compound & theory & distance to the nearest Al atom (at its lowest site) [Å] & height above the clean surface's outermost atom (at its lowest site) [Å] & magnitude of its Hirshfeld spin moment (at its lowest site) [μB] \\
\hline
a single Si adatom on Al(100) & r²SCAN+rVV10 & 2.56 & 1.60 & 0.00 \\